Simulation summary

Formula  Space group  System  Theory  Remark  Result
hexagonal silicon carbide  P63mc  shear displacement of 1/3[-1100] across the (0001) slip plane, 4H polytype, in the glide set, under 2% tensile biaxial strain in the plane  LDA on r²SCAN geometries  not checked against measurements  unstable stacking fault energy γ_usf with relaxation only normal to the slip plane 2771 mJ/m²; generalized stacking fault energy (GSFE) at the end of the slip path, relaxed only normal to the fault plane 19.8 mJ/m²
5-layer-thick MoSe2 nanosheet stacked as AbA BcB CaC AbA BcB  -  sites lettered from the bottom, anions in capitals  r²SCAN+rVV10  not checked against measurements  change in average atomic-site electrostatic potential from layer 1 to layer 2 (numbered from the bottom up) -40.5 mV; areal density of electrons transferred upward from layer 1 to layer 2 1.42 ×10¹² cm⁻²; change in average atomic-site electrostatic potential from layer 2 to layer 3 (numbered from the bottom up) -49.5 mV; areal density of electrons transferred upward from layer 2 to layer 3 1.51 ×10¹² cm⁻²; change in average atomic-site electrostatic potential from layer 3 to layer 4 (numbered from the bottom up) -49.9 mV; areal density of electrons transferred upward from layer 3 to layer 4 1.51 ×10¹² cm⁻²
solid C20H28N8Si (SMILES Cc1cc(C)n([Si](n2nc(C)cc2C)(n2nc(C)cc2C)n2nc(C)cc2C)n1)  -  molecular crystal, space group P-1, 4 formula units per primitive cell  PBE0-D4//rev-vdW-DF2  the same calculation in rev-vdW-DF2 missed its lab check on differences between like compounds  static sublimation energy without vibrational contributions 131.5 kJ mol⁻¹; ΔH_sub(298 K) estimated as ΔE_static − 2RT 126.5 kJ mol⁻¹; D4 contribution to ΔE_sub (static) 151.6 kJ mol⁻¹
BPSG oxide with atomic ratios B/Si = 3/14 and P/Si = 2/14 (simulation cell Si28B6P4O75)  -  one N2 molecule, at one cell's lowest site, centred 3.13 Å from the nearest atom of the undisturbed glass, closest contact N to O 2.96 Å, at rest  r²SCAN+rVV10  the glass is a bond-switching model  maximum guest harmonic frequency in the frozen-host approximation 2490 cm^-1; ω_harm of the guest (2nd highest mode, fixed host) 140 cm^-1; rigid-host harmonic frequency ω of guest mode 3 (in descending order of frequency) 120 cm^-1; 4th highest harmonic vibrational wavenumber of the guest in the rigid glass 80 cm^-1; 5th highest harmonic vibrational wavenumber of the guest in the rigid glass 40 cm^-1; 6th highest harmonic vibrational wavenumber of the guest in the rigid glass 40 cm^-1
monoclinic hafnium oxide  -  In_{Hf}–N_{O}, charge +3, at a 3-fold site of O, C1 symmetry, atom: the defect's N, with 2 O and 2 Hf as neighbours  DFT (r2SCAN)  -  largest eigenvalue of the on-site force-constant matrix (all other atoms held fixed) 42.3 eV/Å²; self-force constant along the middle principal axis with the rest of the lattice frozen 28.5 eV/Å²; minimum principal value of the onsite force-constant tensor Φ_ii (all other atoms clamped) 5.14 eV/Å²
gaseous ZrCl3(OiPr)  -  name: trichloro(isopropoxo)zirconium  ωB97X-D3(BJ)  -  net Hirshfeld charge on the Zr atom 0.68 e; Hirshfeld charge on each Cl atom -0.20 e; Hirshfeld partial charge of the isopropoxo ligand -0.07 e
product complex for MoOF4 + SiH(NH2)3 → MoH(O)F3 + SiF(NH2)3 in the gas phase  -  singlet; second reactant: a molecular model of a hydride on nitride; surface modeled: silicon nitride  r²SCAN-D4//ωB97X-D3(BJ)  not checked against measurements  H_rel (298 K, separated reactants as zero) -109.7 kJ mol⁻¹
an isolated pair of neutral Al and Pd atoms  -  lowest electronic state found  scalar-relativistic r²SCAN  -  ε_HOMO(R = 0.2 Å) -5.81 eV; ε_HOMO(R = 0.25 Å) -5.91 eV; ε_HOMO(R = 0.3 Å) -5.92 eV; ε_HOMO(R = 0.35 Å) -5.57 eV; ε_HOMO(R = 0.4 Å) -5.57 eV; ε_HOMO(R = 0.45 Å) -5.64 eV
pristine surface of amorphous InGaZnO4  -  surface Zn atom (bonded to 3 O, and to 2 F of the adsorbate; 3.1 Å below the adsorbate-free surface's top heavy atom) beside reacted F2 (split into F (on Ga and Zn) and F (on Zn)), coverage 0.86 per nm²  r²SCAN+rVV10  one small patch, and a learned potential made the glass; other products may be lower  shortest Zn-O bond distance 1.97 Å; longest Zn-O bond distance 2.18 Å; d_min(Zn_surf–F_ads) 2.05 Å; d_max(Zn–F_ads) 2.10 Å
gaseous SnEt2⁻  -  doublet, anion of: diethyltin  ωB97X-D3(BJ)  -  net Hirshfeld charge on the Sn atom -0.30 e; Hirshfeld charge q(Et) of each ethyl ligand -0.35 e; Hirshfeld spin population on the Sn atom 0.84; Hirshfeld spin population on each ethyl ligand 0.08
SiH3(NMe2) adsorbed on fluorinated anatase TiO2(101), with 5.2 terminal F and 5.2 bridging F per nm²  -  coverage 0.86 per nm², intact  r²SCAN+rVV10  the gap nearly closes, so it's sensitive to the cell and method  total Bader charge summed over the adsorbate atoms, net of nuclear charge 0.44 e; shift in the local vacuum level above the surface upon adsorption -1.32 eV; unsigned net spin moment of the adsorbate by Hirshfeld population analysis 0.41 Bohr magnetons
reaction Ru(PhEt)(chd)* → Ru(chd)* + PhEt* on Ru(0001) precovered with 10.1 H per nm²  -  1.59 nm² cell, PhEt: ethylbenzene, chd: 1,3-cyclohexadiene  rev-vdW-DF2  this method missed its lab check on clean surfaces' barriers; the search may have missed a lower arrangement of the layer; the path may rise further; only an estimate, as no saddle converged  forward activation barrier from the adsorbed reactant 1.36 eV